First-principles data

## 4H-carborundum, Mn_Si, 4H, Si(k) site, charge state +1, 2 unpaired electrons
r2SCAN results
on-site force constant of Mn (softest direction): 20.8 eV/Å²
on-site force constant of Mn (intermediate direction): 23.0 eV/Å²
on-site force constant of Mn (stiffest direction): 23.0 eV/Å²